{"formula": "corundum-type In2O3", "xc": "r²SCAN+D3(BJ)", "remark": "doubtful", "hole effective mass mh* harmonically averaged over directions [m_0]": 1.701}
{"formula": "ordered InSe0.5S0.5", "sg": "P3m1", "case": "nanosheet, 2-layer-thick film", "xc": "DFT-LDA", "hole effective mass mh* harmonically averaged over directions [m_0]": 2.367}
{"formula": "As2 B6 N3 P1", "sg": "P31m", "xc": "GFN1-xTB (tight binding)", "hole effective mass mh* harmonically averaged over directions [m_0]": 0.314, "G_VRH [GPa]": 139.6, "modulus of elasticity (Hill average) [GPa]": 345.2, "highest zone-center phonon frequency of the computed cell [cm-1]": 937.6, "energy relative to the composition-weighted average of B2NP and B2NAs in their P3m1 forms [meV/atom]": 11.23}
{"formula": "TlInAl2Br8", "sg": "P-1", "case": "sheet, 2 layers", "xc": "DFT-LDA", "hole effective mass mh* harmonically averaged over directions [m_0]": 0.889}
{"formula": "r-BN", "case": "nanosheet, 4-layer-thick film", "xc": "DFT-LDA", "hole effective mass mh* harmonically averaged over directions [m_0]": 1.095}
{"formula": "As1 Bi1 Li2 O6", "sg": "R3", "xc": "AM05", "remark": "doubtful", "hole effective mass mh* harmonically averaged over directions [m_0]": 3.918}
{"formula": "Ge2 S5 Sc2", "sg": "P-3m1", "xc": "DFT-LDA", "hole effective mass mh* harmonically averaged over directions [m_0]": 0.663}
{"formula": "Ba2 Cl2 P1 Rb1", "sg": "P-6m2", "xc": "DFT (r2SCAN)", "hole effective mass mh* harmonically averaged over directions [m_0]": 3.869}
{"formula": "Os3RuP8", "sg": "C2/m", "xc": "GLLB-SC", "hole effective mass mh* harmonically averaged over directions [m_0]": 0.358}
{"formula": "MgBeO2", "sg": "Cm", "xc": "DFT (r2SCAN)", "hole effective mass mh* harmonically averaged over directions [m_0]": 1.208}
{"formula": "Ge1 Hg2 O4", "sg": "Fddd", "case": "nanosheet, 2-layer-thick film", "xc": "PBE+D3(BJ)", "remark": "doubtful", "hole effective mass mh* harmonically averaged over directions [m_0]": 1.641}
{"formula": "ordered W0.25Mo0.75Te0.5S1.5", "sg": "Pm", "xc": "rev-vdW-DF2", "hole effective mass mh* harmonically averaged over directions [m_0]": 1.002, "energy relative to the composition-weighted average of WMo3Te8 and WMo3S8 in their Pmm2 forms [meV/atom]": 24.52}
{"formula": "ordered NaTa0.5Nb0.5O3", "sg": "R3", "xc": "vdW-DF-cx", "remark": "doubtful", "hole effective mass mh* harmonically averaged over directions [m_0]": 3.415}
{"formula": "ordered Sb2S1.5Se1.5", "sg": "P2/m", "case": "nanosheet, 3-layer-thick film", "xc": "PBE+D3", "remark": "doubtful: the gap is so narrow that the bands may be inverted", "hole effective mass mh* harmonically averaged over directions [m_0]": 0.663}
{"formula": "In2TeSe", "sg": "P63mc", "case": "sheet, 1 layer", "xc": "DFT-LDA", "hole effective mass mh* harmonically averaged over directions [m_0]": 0.213}
{"formula": "ordered SnS1.75Se0.25", "sg": "Cm", "case": "nanosheet, layer number N = 1", "xc": "PBE+D3(BJ)", "hole effective mass mh* harmonically averaged over directions [m_0]": 0.438}
{"formula": "ordered Cd0.125Hg0.25Zn0.625S", "sg": "Pm", "xc": "DFT-LDA", "hole effective mass mh* harmonically averaged over directions [m_0]": 0.321, "energy relative to the composition-weighted average of Hg3Zn5S8 and Cd3Zn5S8 in their Pm forms [meV/atom]": 0.126}
{"formula": "Pt1 S4 Se4 Sn3", "sg": "C2/m", "xc": "WC", "remark": "doubtful: the gap is so narrow that the bands may be inverted", "hole effective mass mh* harmonically averaged over directions [m_0]": 0.823}
{"formula": "Ge1 Hf1 N8 Si3 Sn1", "sg": "Pm", "xc": "vdW-DF", "remark": "doubtful", "hole effective mass mh* harmonically averaged over directions [m_0]": 1.452}
{"formula": "C1 O2 Ti2", "sg": "I-4m2", "xc": "optB88-vdW", "hole effective mass mh* harmonically averaged over directions [m_0]": 3.754}
{"formula": "Br4 Cl2 Cs2 Pb1 Sn1", "sg": "I4/mmm", "xc": "DFT (r2SCAN)", "hole effective mass mh* harmonically averaged over directions [m_0]": 0.129}
{"formula": "GdGa3O6", "sg": "R3", "xc": "DFT-LDA", "remark": "doubtful", "hole effective mass mh* harmonically averaged over directions [m_0]": 3.040}
{"formula": "ordered Na1.25Li0.75O", "sg": "P-43m", "xc": "PBEsol+D3(BJ)", "remark": "doubtful", "hole effective mass mh* harmonically averaged over directions [m_0]": 1.552}
{"formula": "ordered In0.25Ga0.75Se", "sg": "Cm", "xc": "PBE+D3(BJ)", "hole effective mass mh* harmonically averaged over directions [m_0]": 0.168}